Calculated properties

According to DFT (r2SCAN), Ag substituting for Cu at the (211) twin boundary in θ-CuAl2 (substituting for Cu 2.8 Å from the boundary plane, one solute atom per 0.74 nm²) (remark: not checked against measurements) has an E_seg vs. substitutional solute in bulk CuAl₂ (E_seg < 0: segregation favored) of 0.06 eV.